Computed values

With r²SCAN molecular dynamics, we obtain for the recoil ejection of N from the surface of copper (111) (clean starting surface, added nitrogen coverage 13.7 nm⁻²) (outermost N atom with 4 N-Cu bonds to the surface, recoil along the outward surface normal, 0.66 nm² cell, 0 K) (remark: this method missed its lab check on differences between elements' cohesive energies; may be off, as the trajectory didn't conserve energy well) a recoil energy at the ejection threshold of 6.11 eV and a threshold recoil energy / frozen-atom removal energy of 1.08.
Calculations on the recoil ejection of Ir from the surface of pristine Ir(111) (outward normal recoil of the highest atom, an Ir with 9 Ir-Ir surface bonds, cell area 0.76 nm², 0 K) with r²SCAN molecular dynamics (remark: this method missed its lab check on differences between elements' cohesive energies) yield a recoil energy at the ejection threshold of 9.34 eV and a threshold recoil energy / frozen-atom removal energy of 1.04.
With r²SCAN molecular dynamics, we obtain for the recoil ejection of H from the surface of Ge(100)-(2×1) with 0.5 ML OH and 0.5 ML H, one of each on every dimer, OH on the same side of every dimer in the row (outermost H atom with 1 H-O bond to the surface, recoil along the outward surface normal, 1.28 nm² cell, 0 K) (remark: this method missed its lab check on differences between elements' cohesive energies) a recoil energy at the ejection threshold of 5.52 eV and a threshold recoil energy / frozen-atom removal energy of 1.16.
Calculations on the recoil ejection of Ga from the surface of uncovered GaN(10-10) substrate (Ga recoil perpendicular to and away from the surface, site 0.82 Å below the outermost atom, 4 Ga–N surface bonds, cell area 0.99 nm², 0 K) with r²SCAN molecular dynamics (remark: not checked against measurements) yield a recoil energy at the ejection threshold of 13.8 eV and a threshold recoil energy / frozen-atom removal energy of 1.30.
With r²SCAN molecular dynamics, we obtain for the recoil ejection of F from the surface of initially bare cubic TaN(100), then modified (N replaced by 3 F: 2.6 per nm²) (outermost F atom with 1 F-Ta bond to the surface, recoil along the outward surface normal, 0.77 nm² cell, 0 K) (remark: not checked against measurements; the fragment may still share charge with the slab where its flight was stopped; r2SCAN probably overstates the slab's magnetism) a recoil energy at the ejection threshold of 6.28 eV and a threshold recoil energy / frozen-atom removal energy of 1.03.
With r²SCAN molecular dynamics, we obtain for the recoil ejection of Si(OH) from the surface of Si0.5Ge0.5(100), with OH on each dimer's Si and H on its Ge, on alternate sides of the row (kick along the outward normal to the group Si(OH) as a whole, which has 3 Si-Ge bonds to the surface and whose Si lies 2.10 Å below the highest atom, 1.22 nm² cell at 0 K) (remark: not checked against measurements; a weaker kick sends it skimming sideways, and might free it in the end; the threshold for a recoil of one of its atoms alone could be quite different) a recoil energy at the ejection threshold of 7.34 eV and a threshold recoil energy / frozen-atom removal energy of 1.29.
Calculations on the recoil ejection of AlH from the surface of initially bare Al(111), then modified (added H: 14.5 per nm²) (kick along the outward normal to the group AlH as a whole, which has 3 Al-H bonds to the surface and whose Al lies 1.58 Å below the highest atom, 0.83 nm² cell at 0 K) with r²SCAN molecular dynamics (remark: this method missed its lab check on differences between elements' cohesive energies; the fragment may still share charge with the slab where its flight was stopped) yield a threshold energy for recoil ejection of Al in the form of AlH4 of 4.04 eV.
With r²SCAN molecular dynamics, we obtain for the recoil ejection of Br from the surface of initially bare amorphous InGaZnO4, then modified (added HBr: 0.9 per nm²) (kick along the outward normal to the Br atom, which has 2 Br-Zn bonds to the surface and is outermost, 1.16 nm² cell at 0 K) (remark: not checked against measurements; the fragment may still share charge with the slab where its flight was stopped; not converged with the k-mesh; a learned potential made the glass) a recoil energy at the ejection threshold of 4.33 eV and a threshold recoil energy / frozen-atom removal energy of 1.00.